First-principles data

cubic MnFe2Co in F-43m, no. 216 | PBE | maximum local magnetic moment: 2.56 Bohr magnetons | μ0M: 2.05 T | Fermi-level spin polarization magnitude: 74 % | E(lowest non-FM order) − E(FM): 91 meV per magnetic atom
monoclinic CaBeIrO5 in C2/c, no. 15 | r2SCAN | maximum local magnetic moment: 0.96 Bohr magnetons | μ0M: 0.00 T | E(lowest non-FM order) − E(FM): -119.1 meV per magnetic atom